Simulation summary

r2SCAN predicts that an O atom (bonded to 3 In at 2.05 to 2.11 Å) in amorphous oxide of In and Zn in the atomic ratio 5:1 (defect-free, quenched sample 2) (remark: such values missed their lab check; a learned potential made the glass) has a C_Q (e²qQ/h) of ¹⁷O of 5.41 MHz and an EFG asymmetry parameter η of 0.17.
r²SCAN on HSE06 geometries gives a platinum interstitial (Pt(i)) in beta-Si3N4 (P63/m) (charge +1, spin 1/2, about Ci symmetry, nucleus: Pt with 6 N at 2.40 to 2.67 Å, part of the defect and with the most spin) (remark: transition-metal guests' couplings missed their lab check; much of the isotropic part may be the PAW potential's error; the orbital term is left out, and may be large; in a test radical the isotropic part was over 25% off the all-electron value) a ¹⁹⁵Pt isotropic hyperfine constant of -2481 MHz.
r²SCAN+rVV10 predicts that antipolar orthorhombic (Pbca) Hf0.5Zr0.5O2 with Ba on 6.25% of the cation sites and compensating vacancies on 3.12% of the O sites (stress-free, one quasi-random Hf15Zr15Ba2O62 cell) has an average volume per cation of 33.95 Å³.
scalar-relativistic Hartree-Fock predicts that an isolated pair of neutral As and Bi atoms (lowest electronic state found, classical scattering by the repulsive part of the potential, by centre-of-mass energy) (remark: not checked against measurements) has a transport cross section at 100 eV of 5.22 Å², a transport cross section at 300 eV of 3.35 Å², a transport cross section at 1000 eV of 1.91 Å² and a transport cross section at 3000 eV of 1.04 Å².
PBEsol gives the band of the bend of OH bonded to two Hf (the lower in wavenumber of 2 such; one mode per cell) at the reacting site after the step O-H* + SiMe2(NMe2)2 → O-SiMe2(NMe2)* + HNMe2 on hydroxylated monoclinic HfO2(-111), with 2.3 terminal OH and 2.3 bridging OH per nm² (1.3 nm² cell) (remark: such values missed their lab check in r2SCAN+rVV10; the product may have lower forms) a harm. freq. of 754 1/cm.
PBEsol ΔSCF on r²SCAN+rVV10 geometries gives a Si atom (in C3H9Si; bonded to 3 C, and to Pt of the surface) of reacted SiMe3Cl (split into C3H9Si (on Pt) and Cl (on Pt)) on bare Pt(111) (coverage 0.94 per nm²) (remark: its lab check passed, but had no case like this; other products may be lower) a BE(Si 2p3/2) relative to the Fermi edge with single-line experimental calibration of 99.09 eV.
LAK on r²SCAN geometries predicts that an O atom (bonded to 1 In and 3 Zn; 3.88 Å from the defect) at an O vacancy (charge +2; the missing O was bonded to 1 In, 1 Ga and 1 Zn; nearest metals Ga at 2.1 Å, Zn at 2.1 Å, In at 2.5 Å, Ga at 3.0 Å and Zn at 3.4 Å) in non-crystalline InGaZnO4 (remark: such values missed their lab check; a learned potential made the glass; the sign means little, as η is near 1) has a C_Q (e²qQ/h) of ¹⁷O of 2.20 MHz.
r²SCAN ΔSCF on r²SCAN+rVV10 geometries gives a surface Ru atom (bonded to 9 Ru, and to Ga of the adsorbate; level with the adsorbate-free surface's top heavy atom; one of 3 alike) beside reacted GaCl3 (split into ClGa (on Ru) and 2 × Cl (on Ru)) on Ru(0001) (clean surface) (coverage 0.99 per nm²) (remark: its lab check passed, but had no case like this; other products may be lower) a BE(Ru 3d5/2) relative to the Fermi edge with single-line experimental calibration of 279.60 eV, a Ru 3d5/2 chemical shift referenced to the substrate's own Ru 3d5/2 line of -0.39 eV, a Ru 3d5/2 BE shift from the substrate line (initial-state part only) of -0.35 eV and a final-state contribution to the Ru 3d5/2 core-level shift relative to the substrate peak of -0.04 eV.